| Formula | Case | Method | Remark | Result |
|---|---|---|---|---|
| [Co(H3SiO4)2(H2O)4] (solvent: water) | octahedral, quartet, ligand bound by 2 O, protonated at O ×6; ligand, in any protonation state: silicate | ωB97M-V/SMD//B3LYP-D4 with no outer waters | - | partial charge on Co from IAO population analysis 1.42 e; avg. IAO charge on a bound H3SiO4 ligand -0.81 e; average intrinsic atomic orbital (IAO) charge per coordinated water molecule 0.05 e; intrinsic atomic orbital (IAO) charge of the most positive hydrogen 0.429 e; unpaired spin population on the Co atom 2.79 |
| [Co(C2HO4)(H2O)5]+ (solvent: water) | octahedral, quartet, ligand bound by 1 carboxyl O, protonated at carboxyl O; ligand, in any protonation state: oxalate | ωB97M-V/SMD//B3LYP-D4 with no outer waters | - | partial charge on Co from IAO population analysis 1.43 e; intrinsic atomic orbital charge on the oxalate ligand -0.80 e; average intrinsic atomic orbital (IAO) charge per coordinated water molecule 0.07 e; intrinsic atomic orbital (IAO) charge of the most positive hydrogen 0.435 e; unpaired spin population on the Co atom 2.80 |
| aqueous [CoF5(OH)]³⁻ ion | octahedrally coordinated, four unpaired electrons, S = 2 | ωB97M-V/SMD//B3LYP-D4 with no outer waters | a species may have a lower form | partial charge on Co from IAO population analysis 1.91 e; mean partial charge per fluorine ligand in the intrinsic atomic orbital basis -0.84 e; IAO partial charge of the OH ligand -0.71 e; intrinsic atomic orbital (IAO) charge of the most positive hydrogen 0.368 e; unpaired spin population on the Co atom 3.31 |
| aqueous [Co(CH4N2S)(H2O)5]²⁺ ion | octahedral, quartet, ligand bound by 1 S; ligand, in any protonation state: thiourea | ωB97M-V/SMD//B3LYP-D4 with no outer waters | - | partial charge on Co from IAO population analysis 1.38 e; intrinsic atomic orbital charge on the thiourea ligand 0.16 e; average intrinsic atomic orbital (IAO) charge per coordinated water molecule 0.09 e; intrinsic atomic orbital (IAO) charge of the most positive hydrogen 0.438 e; unpaired spin population on the Co atom 2.78 |
| [Co(S2O3)(H2O)5] (solvent: water) | octahedral, quartet, ligand bound by 1 S; ligand, in any protonation state: thiosulfate | ωB97M-V/SMD//B3LYP-D4 with no outer waters | - | partial charge on Co from IAO population analysis 1.36 e; S2O3 ligand charge (IAO) -1.62 e; average intrinsic atomic orbital (IAO) charge per coordinated water molecule 0.05 e; intrinsic atomic orbital (IAO) charge of the most positive hydrogen 0.432 e; unpaired spin population on the Co atom 2.77 |
| aqueous [Co(C2H4NO2)(OH)(H2O)3] | octahedral, quartet, ligand bound by 1 amine N and 1 carboxyl O; ligand, in any protonation state: glycinate | ωB97M-V/SMD//B3LYP-D4 with no outer waters | - | partial charge on Co from IAO population analysis 1.37 e; intrinsic atomic orbital charge on the glycinate ligand -0.77 e; average intrinsic atomic orbital (IAO) charge per coordinated water molecule 0.07 e; IAO partial charge of the OH ligand -0.80 e; intrinsic atomic orbital (IAO) charge of the most positive hydrogen 0.426 e; unpaired spin population on the Co atom 2.76 |
| aqueous [Co(NH3)3(H2O)3]³⁺ | octahedral, singlet | ωB97M-V/SMD//B3LYP-D4 with no outer waters | a species may have a lower form | partial charge on Co from IAO population analysis 1.39 e; mean q_IAO per NH₃ ligand 0.35 e; average intrinsic atomic orbital (IAO) charge per coordinated water molecule 0.19 e; intrinsic atomic orbital (IAO) charge of the most positive hydrogen 0.451 e |
| [CoF4]2− in water | tetrahedral, quartet | ωB97M-V/SMD//B3LYP-D4 with no outer waters | - | partial charge on Co from IAO population analysis 1.45 e; mean partial charge per fluorine ligand in the intrinsic atomic orbital basis -0.86 e; unpaired spin population on the Co atom 2.78 |